{"formula": "vendidaite (Al2(SO4)(OH)3Cl·6H2O)", "xc": "r²SCAN+rVV10", "EFG tensor eigenvalue Vzz for Al [×10²¹ V/m²]": 1.89, "quadrupole asymmetry parameter for aluminum": 0.55, "magnitude of the Al quadrupole coupling constant [MHz]": 6.71, "highest zero-field quadrupole resonance frequency of the Al nuclei [MHz]": 1.91, "EFG tensor eigenvalue Vzz for S [×10²¹ V/m²]": -0.47, "quadrupole asymmetry parameter for sulfur": 0.83}
{"formula": "Rb6OSe2", "sg": "P-3m1", "xc": "r²SCAN+rVV10", "electron effective mass [m_e]": 0.34}